Computed values

compound  space group  case  theory  magnetic moment [Bohr magnetons per atom]
TiNbCo4Al2  P4/mmm  -  OFR2  0.4
MnSb2O6  P-31m  (11-20) surface, 5.2 Å film  DFT (PBEsol)  0.1
orthorhombic Al₅Co₆Ta  Cmmm  (010) surface, 18.3 Å thick  DFT (PBEsol)  0.0
rhombohedral CoIrSr₂  R3m  -  DFT (r2SCAN)  0.6